Calculated properties

1. In$_{3}$P$_{2}$As [I$\bar{4}$m2]: MACE-MPA-0 (machine-learned potential) G$_{H}$ 26.14 GPa, isotropic Young's modulus in the Voigt–Reuss–Hill (VRH) scheme 69.01 GPa, elastic tensor component C$_{11}$ 105.0 GPa, elastic tensor component C$_{12}$ 33.55 GPa, elastic tensor component C$_{13}$ 52.76 GPa, elastic tensor component C$_{33}$ 86.84 GPa
2. CsRb$_{3}$Pt$_{2}$Bi$_{4}$ [Amm2]: HSE06 heat of formation -0.46 eV atom⁻¹
3. Zr2CuP2 [P63/mmc]: r²SCAN heat of formation -1.16 eV atom⁻¹
4. NiCu3 [I4/mmm]: PBEsol R at 589 nm 64.00 %, refractive index n (λ = 589 nm) 2.322, k (589 nm) 3.842, refractive index n (λ = 193 nm) 1.166, k (193 nm) 1.794